YTi2Rh2 in I4/mmm, (100) surface, 4.2 Å film / HSE / work function 3.8 eV
Ga2PAs in R-3m, (0001) surface, 13.0 Å film / LDA / work function 4.2 eV
Heusler UNi2In(1 1 0) surface, 4.5 Å thin film / r²SCAN (remark: doubtful) / work function 2.9 eV
Ta2Si(1 0 0) surface in Pnma, orthorhombic, 6.7 Å thin film / r²SCAN / work function 3.6 eV
Ga2Sn2Bi(1 0 0) surface in P4/mbm, tetragonal, 4.3 Å thin film / GGA-PBEsol / work function 4.2 eV
Ta2Se, neutral Ta vacancy (13-fold site) in a sheet, 54-atom cell / mBEEF (remark: doubtful) / work function 4.1 eV
BaGaAl(1 0 0) surface in P4/nmm, tetragonal, 8.9 Å thin film / N12-SX / work function 2.5 eV
MgCe(1 1 0) surface in Pm-3m, cubic, 16.0 Å thin film / GGA-PBEsol / work function 2.8 eV
KLaNb2O6(1 0 0) surface in I-42m, tetragonal, 8.5 Å thin film / r²SCAN / work function 2.8 eV
PdCuZnAl, (110)-oriented slab, thickness ≈ 11 Å, Sn substituted for the outermost Al / BEEF-vdW / work function 4.6 eV
TaSnPtS6, neutral S vacancy (next to 1 Pt and 2 Sn) in a sheet, 27-atom cell / GGA-PBEsol (remark: doubtful) / work function 5.3 eV
Ti2TaBi, (110) film, about 12 Å thick / r²SCAN / work function 4.2 eV
WRh2(0 0 1) surface in I41/amd, tetragonal, 22.9 Å thin film / HSE / work function 5.0 eV
β-MoB(1 0 0) surface in Cmcm, orthorhombic, 6.3 Å thin film / GGA-PBEsol / work function 4.5 eV
Sc3RhCo2Ge3(0 1 0) surface in Amm2, orthorhombic, 11.0 Å thin film / GGA-PBEsol / work function 3.8 eV
MgZrSn, (001)-oriented slab, ~8 Å thick, indexed on the ordered crystal's axes / GGA-PBEsol / work function 4.3 eV
BaRh2Zn2 in I4/mmm, (100) surface, 11.2 Å film / r2SCAN+SOC / work function 3.6 eV
TaB2 in I41/amd, (110) surface, 11.2 Å film / r2SCAN+D3(BJ)+SOC / work function 4.2 eV; vs experiment: TaB2 (P6/mmm): work function 4.09 eV (298 K)
La2IrAg(11-20) surface in R-3m, rhombohedral, 8.4 Å thin film / r²SCAN / work function 3.2 eV
IrSbAs, (001) film, about 9 Å thick (on the ordered crystal's own axes), with P for the outermost As / HSE12 (remark: doubtful: this k-mesh is coarse for a metal) / work function 4.8 eV
LaCoGe2, (001)-oriented slab, thickness ≈ 8 Å, Ni substituted for the outermost Co / r²SCAN / work function 3.9 eV
CaZrP in P4/nmm, (100) surface, 6.2 Å film / r2SCAN+SOC / work function 3.5 eV
MnCo2Al, (110)-oriented slab, thickness ≈ 10 Å, Zn substituted for the outermost Al / GGA-PBEsol / work function 4.8 eV
Mg2Y(0 0 1) surface in I41/amd, tetragonal, 20.6 Å thin film / LDA / work function 3.2 eV